Calculated properties

crystal, system, functional, remark, result
amorphous gallium zinc oxide with an atomic Ga:Zn ratio of 1:1, "O atom (bonded to 2 Ga and 1 Zn at 1.81 to 1.94 Å), defect-free quenched configuration #8", HSE06 on r2SCAN geometries, such values missed their lab check; a learned potential made the glass, ¹⁷O quadrupolar coupling constant C_Q 4.53 MHz
amorphous In-Zn oxide (In:Zn = 1:2), "O atom (bonded to 2 In and 2 Zn; 3.45 Å from the defect) at interstitial H (charge +1; as a hydroxyl; nearest metals Zn at 2.2 Å, In at 2.5 Å, In at 2.7 Å, Zn at 2.8 Å and Zn at 2.9 Å)", LAK on r2SCAN geometries, such values missed their lab check; a learned potential made the glass, ¹⁷O quadrupolar coupling constant C_Q -2.36 MHz
amorphous In-Ga oxide (In:Ga = 1:5), "O atom (bonded to 3 Ga; 3.28 Å from the defect) at interstitial H (charge -1; as a hydroxyl; nearest metals Ga at 2.3 Å, Ga at 2.6 Å, In at 2.7 Å, Ga at 2.8 Å and Ga at 3.1 Å)", LAK on r2SCAN geometries, "such values missed their lab check; a learned potential made the glass; metals trap two of the electrons, and in HSE06 such forms are almost never as stable as charge +1", ¹⁷O quadrupolar coupling constant C_Q 4.47 MHz
amorphous indium gallium oxide with an atomic In:Ga ratio of 2:1, "O atom (bonded to 3 In; 2.75 Å from the defect) at an O vacancy (charge +2; the missing O was bonded to 2 In and 2 Ga; nearest metals In at 2.1 Å, Ga at 2.2 Å, In at 2.2 Å, Ga at 2.5 Å and Ga at 3.7 Å)", LAK on r2SCAN geometries, such values missed their lab check; a learned potential made the glass, ¹⁷O quadrupolar coupling constant C_Q 4.34 MHz
amorphous indium gallium oxide with an atomic In:Ga ratio of 1:2, "O atom (bonded to 1 In and 3 Ga; 2.82 Å from the defect) at an O vacancy holding two H (charge +2; as one H on metal and a hydroxyl; the missing O was bonded to 2 In and 1 Ga; nearest metals Ga at 1.9 Å, In at 2.7 Å, Ga at 3.0 Å, Ga at 3.2 Å and In at 3.4 Å)", r²SCAN, such values missed their lab check; a learned potential made the glass, ¹⁷O quadrupolar coupling constant C_Q -2.08 MHz; electric-field-gradient (EFG) asymmetry η 0.74
Ga₂O₃ with an amorphous structure, "O atom (bonded to 3 Ga; 3.36 Å from the defect) at interstitial H (charge -1; as a hydroxyl; nearest metals Ga at 2.4 Å, Ga at 2.5 Å, Ga at 2.6 Å, Ga at 2.6 Å and Ga at 2.9 Å)", r²SCAN, such values missed their lab check; a learned potential made the glass; metals trap two of the electrons; includes a lasting rearrangement of the glass, ¹⁷O quadrupolar coupling constant C_Q 4.67 MHz; electric-field-gradient (EFG) asymmetry η 0.59
amorphous gallium zinc oxide with an atomic Ga:Zn ratio of 2:1, "O atom (bonded to 3 Ga; 2.72 Å from the defect) at interstitial H (charge -1; as H on metal; nearest metals Ga at 1.6 Å, Zn at 1.8 Å, Zn at 3.0 Å, Ga at 3.4 Å and Ga at 3.4 Å)", LAK on r2SCAN geometries, such values missed their lab check; a learned potential made the glass; usually not the lowest form at this charge, ¹⁷O quadrupolar coupling constant C_Q 5.40 MHz
amorphous gallium zinc oxide with an atomic Ga:Zn ratio of 5:1, "O atom (bonded to 2 Ga and 1 Zn; 2.78 Å from the defect) at an O vacancy holding one H (charge -1; as H on metal; the missing O was bonded to 3 Ga; nearest metals Ga at 1.8 Å, Ga at 1.8 Å, Ga at 2.5 Å, Ga at 3.4 Å and Ga at 3.7 Å)", HSE06 on r2SCAN geometries, such values missed their lab check; a learned potential made the glass; metals trap two of the electrons, ¹⁷O quadrupolar coupling constant C_Q 6.42 MHz
amorphous 3:2:1 indium-gallium-zinc oxide, "O atom (bonded to 2 In, 1 Ga and 1 Zn at 1.91 to 2.37 Å), defect-free quenched configuration #7", r²SCAN, such values missed their lab check; a learned potential made the glass, ¹⁷O quadrupolar coupling constant C_Q -3.11 MHz; electric-field-gradient (EFG) asymmetry η 0.76
amorphous indium gallium oxide with an atomic In:Ga ratio of 1:1, "O atom (bonded to 1 In and 2 Ga at 1.81 to 2.10 Å), defect-free quenched configuration #6", HSE06 on r2SCAN geometries, such values missed their lab check; a learned potential made the glass, ¹⁷O quadrupolar coupling constant C_Q 5.36 MHz
amorphous In-Ga-Zn oxide (In:Ga:Zn = 1:4:1), "O atom (bonded to 2 In and 1 Ga; to 2 In and 2 Ga without the defect; 2.33 Å from the defect) at an O vacancy (charge +2; the missing O was bonded to 1 In, 2 Ga and 1 Zn; nearest metals Ga at 1.9 Å, Zn at 2.2 Å, In at 2.3 Å, Ga at 2.4 Å and Ga at 3.5 Å)", r²SCAN, such values missed their lab check; a learned potential made the glass; includes a lasting rearrangement of the glass, ¹⁷O quadrupolar coupling constant C_Q 3.13 MHz; electric-field-gradient (EFG) asymmetry η 0.86
amorphous gallium zinc oxide with an atomic Ga:Zn ratio of 1:2, "O atom (bonded to 2 Ga and 1 Zn; 2.91 Å from the defect) at interstitial H (charge +1; as a hydroxyl; nearest metals Zn at 2.3 Å, Zn at 2.5 Å, Ga at 2.6 Å, Zn at 2.8 Å and Ga at 2.9 Å)", LAK on r2SCAN geometries, such values missed their lab check; a learned potential made the glass; includes a lasting rearrangement of the glass, ¹⁷O quadrupolar coupling constant C_Q 4.42 MHz